First-principles data

With HSE06, we obtain for an N vacancy with added H near the Al2O3/GaN(0001) interface (in the GaN, 6.2 Å away from interface 2 with Al2O3, nitrogen face (000-1)) (remark: one site in one model; the passivant doesn't stay bonded at the defect; not checked against measurements) a binding energy (positive if bound) relative to interstitial H 5.1 Å into the GaN (Fermi level at the VBM of GaN) of -0.18 eV and a binding energy (positive if bound) relative to interstitial H 5.1 Å into the GaN (Fermi level at mid-gap of GaN) of 0.60 eV.